formula  system  theory  remark  lower limit of log10(uptake rate on oxidized Cu / uptake rate on SiO2) at 150 °C  lower limit of log10(uptake rate on oxidized Cu / uptake rate on SiO2) at 250 °C  upper limit of the common logarithm of the ratio of the uptake rate on oxidized copper to that on SiO2 at 150 °C  upper limit of the common logarithm of the ratio of the uptake rate on oxidized copper to that on SiO2 at 250 °C
OH-terminated Cu2O(100) (5.6 bridging groups per nm², a model for native Cu oxide) relative to OH-terminated amorphous SiO2 (4.1 groups per nm²)  initial uptake of tricarbonyl(trimethylenemethane)ruthenium after the inhibitor (dimethylamino)trimethylsilane (100 Pa; a layer with a one-molecule gap in each cell wherever it stays), under 10 Pa of precursor  transition-state theory on optB88-vdW//r2SCAN+rVV10 (no better than guessing on published processes)  r2SCAN+rVV10 missed its lab check on sticking probabilities; first steps on ideal surfaces, not a film's selectivity; one patch of a glass that a learned potential made; the limits are for a further step that takes 1 s or no time; the reference surface relaxed to a lower form; the slab has a lower form; this approach missed its lab check on selectivity; uptake on SiO2 is rough; uptake on oxidised Cu may be too low  -1.8  -3.3  4.8  6.0